1. bare Rh(111), ordered monolayer of the phosphonic acid C18H39O3P (R-PO(OH)2 → RPO3* + H2, R = octadecyl), 3.22 molecules per nm², 1 per cell: BEEF-vdW on rev-vdW-DF2 geometries (remark: not checked against measurements) average reaction energy per adsorbate (uncoated surface and gas as reference, negative = favourable) -1.43 eV, bare-substrate work function 5.37 eV
2. adsorbate-free Ir(111) surface, ordered monolayer of the phosphonic acid C11H25O4P (R-PO(OH)2 → RPO3H* + ½ H2, R = 11-hydroxyundecyl), packing density 5.24 molecules/nm², 1 per supercell: BEEF-vdW on rev-vdW-DF2 geometries (remark: not checked against measurements; a thicker slab probably binds a little more strongly) average reaction energy per adsorbate (uncoated surface and gas as reference, negative = favourable) -1.17 eV
3. Si(111), with one OH on each top Si atom, ordered monolayer of the silanetriol C10H7F17O3Si (O-H* + R-Si(OH)3 → O-Si(OH)2R* + H2O, R = 1H,1H,2H,2H-perfluorodecyl), packing density 2.23 molecules/nm², 2 per supercell: r2SCAN+rVV10 on rev-vdW-DF2 geometries (remark: not checked against measurements; the silanes aren't cross-linked) average reaction energy per adsorbate (uncoated surface and gas as reference, negative = favourable) -1.78 eV
4. bare NiAl(110), ordered monolayer of the carboxylic acid C7H5F9O2 (R-COOH → RCOO* + ½ H2, R = 1H,1H,2H,2H-perfluorohexyl), 3.46 molecules per nm², 2 per cell: optB88-vdW on rev-vdW-DF2 geometries (remark: not checked against measurements) average reaction energy per adsorbate (uncoated surface and gas as reference, negative = favourable) -2.22 eV
5. bare Ag(111), ordered monolayer of the phosphonic acid C7H9O3P (R-PO(OH)2 → RPO3H* + ½ H2, R = benzyl), 3.97 molecules per nm², 2 per cell: rev-vdW-DF2 (remark: not checked against measurements) average reaction energy per adsorbate (uncoated surface and gas as reference, negative = favourable) -1.46 eV, monolayer formation energy per unit area from the uncoated surface and the gas (negative if favourable) -5.8 eV/nm², bare-substrate work function 4.80 eV
6. clean α-Al2O3(0001) surface, ordered monolayer of the thiol C7H8S (R-SH → RS* + H*, R = benzyl, H* on a surface anion), packing density 2.56 molecules/nm², 1 per supercell: BEEF-vdW on rev-vdW-DF2 geometries (remark: not checked against measurements) average reaction energy per adsorbate (uncoated surface and gas as reference, negative = favourable) -1.82 eV
7. bare rutile SnO2(110), ordered monolayer of the thiol C11H24S (R-SH → RS* + H*, R = undecyl, H* on a surface anion), 2.33 molecules per nm², 1 per cell: r2SCAN+rVV10 on rev-vdW-DF2 geometries (remark: not checked against measurements; sensitive to the slab's thickness) average reaction energy per adsorbate (uncoated surface and gas as reference, negative = favourable) -3.04 eV
8. bare Al(111), ordered monolayer of the amine C18H39N (R-NH2 → RNH2*, R = octadecyl), 4.84 molecules per nm², 1 per cell: rev-vdW-DF2 (remark: not checked against measurements; a thicker slab binds a little more weakly) average reaction energy per adsorbate (uncoated surface and gas as reference, negative = favourable) -2.03 eV, monolayer formation energy per unit area from the uncoated surface and the gas (negative if favourable) -9.8 eV/nm²
9. adsorbate-free Au(111) surface, ordered monolayer of the carboxylic acid C7HF5O2 (R-COOH → RCOO* + ½ H2, R = pentafluorophenyl), packing density 3.92 molecules/nm², 2 per supercell: optB88-vdW on rev-vdW-DF2 geometries (remark: not checked against measurements; without the herringbone reconstruction) average reaction energy per adsorbate (uncoated surface and gas as reference, negative = favourable) -0.46 eV
10. adsorbate-free Cu(100) surface, ordered monolayer of the alcohol C8H18O (R-OH → RO* + ½ H2, R = octyl), packing density 4.51 molecules/nm², 2 per supercell: optB88-vdW on rev-vdW-DF2 geometries (remark: not checked against measurements) average reaction energy per adsorbate (uncoated surface and gas as reference, negative = favourable) -1.34 eV
11. bare rutile GeO2(110), ordered monolayer of the carboxylic acid C11H5F17O2 (R-COOH → RCOO* + H*, R = 1H,1H,2H,2H-perfluorodecyl, H* on a surface anion), 2.24 molecules per nm², 2 per cell: BEEF-vdW on rev-vdW-DF2 geometries (remark: not checked against measurements; sensitive to the slab's thickness) average reaction energy per adsorbate (uncoated surface and gas as reference, negative = favourable) -2.47 eV
12. adsorbate-free Mo(110) surface, ordered monolayer of the carboxylic acid C8H8O2 (R-COOH → RCOO* + ½ H2, R = benzyl), packing density 3.58 molecules/nm², 1 per supercell: r2SCAN+rVV10 on rev-vdW-DF2 geometries (remark: not checked against measurements; a carboxylate has bent over, and binds through its carbon too) average reaction energy per adsorbate (uncoated surface and gas as reference, negative = favourable) -2.93 eV